First-principles data

According to DFT-r2SCAN, a (100)-oriented surface of ThBi2 (No. 129) (4.5 Å thick layer) has an electronic density of states near the Fermi level (within about 0.2 eV) of 0.333 states/eV per atom.